First-principles data

According to r2SCAN+rVV10, KAgMgS₂ [P2/c] has an effective hole mass along a direction tilted 3° from the c axis of 0.34 m_0, a hole eff. mass (b direction) of 1.0 m_0 and a hole effective mass at 3 degrees from the direction perpendicular to the bc plane of 5.1 m_0. At the r2SCAN level, CsCeF₅ [P2₁/c] shows an effective hole mass along a direction tilted 3° from the c axis of 4.9 m_0, a hole effective mass at 3 degrees from the direction perpendicular to the bc plane of 16 m_0 and a hole eff. mass (b direction) of 48 m_0. At the r2SCAN+U level, PbFe₂F₈ [I-42m] shows a mh* (ab plane) of 1.7 m_0 and an effective hole mass along the crystallographic c axis of 11 m_0. At the r2SCAN+rVV10 level, SrMn₂Sb₂ [P-3m1] shows a mh* (ab plane) of 0.31 m_0 and an effective hole mass along the crystallographic c axis of 1.4 m_0. At the r2SCAN+rVV10 level, RbTlMgCl6 [P312] shows a mh* (ab plane) of 4.3 m_0. According to r2SCAN+rVV10, C₁₀H₁₈O₄ [P2₁/c] has a mh* along [10−1] of 1.3 m_0 and a hole eff. mass (b direction) of 23 m_0. According to r2SCAN+rVV10, C₂₄H₂₂CoN₈O₄S₂ [P-1] has an a-axis hole mass mh,a of 18 m_0. At the r2SCAN level, LaCmO₂Cl₂ [P4mm] shows a mh* (ab plane) of 4.1 m_0. At the r2SCAN level, K₂SrHgF₈ [P2/m] shows an effective hole mass along the crystallographic c axis of 2.1 m_0 and a hole effective mass along a* of 22 m_0. At the r2SCAN level, Na2MgCdCl6 [R3] shows a mh* (ab plane) of 6.6 m_0 and an effective hole mass along the crystallographic c axis of 3.0 m_0. According to r2SCAN, Cm2Ti2O5S2 [I4/mmm] has a mh* (ab plane) of 0.58 m_0. According to r2SCAN, CrMn2Si6 [C222] has a hole eff. mass (b direction) of 1.2 m_0, an a-axis hole mass mh,a of 2.0 m_0 and an effective hole mass along the crystallographic c axis of 8.8 m_0. According to r2SCAN+U+rVV10, FeUBr6 [C2/m] has a hole effective mass along a direction 15° from [101] of 26 m_0 and a hole effective mass along a direction 15° from [10−1] of 26 m_0. According to r2SCAN+rVV10, Eu2TeI2 [P-3m1] has a mh* (ab plane) of 4.0 m_0. According to r2SCAN+rVV10, ordered AgI₀.₂₅Cl₀.₇₅ [I-42m] has a mh* (ab plane) of 1.4 m_0 and an effective hole mass along the crystallographic c axis of 1.4 m_0. At the r2SCAN+rVV10 level, C₆H₂₂Cl₄N₂Sn [P-1] shows a hole effective mass mh* at 3° from [010] of 2.2 m_0, a hole effective mass along a direction 21° from [101] of 16 m_0 and a hole effective mass along a direction 15° from [10−1] of 46 m_0.